Computed values

With PBEsol ΔSCF on r2SCAN geometries, we obtain for Nb on Mo's site next to interstitial H in 2H-MoS2 (P63/mmc) (2H polytype, at the measured lattice, charge 0, atom: S with 2 Mo at 2.41 Å and 1 Nb at 2.43 Å, 2.4 Å from the defect) (remark: such values missed their lab check, which had only other elements) a S 2p XPS chemical shift relative to the defect-free host of -0.28 eV.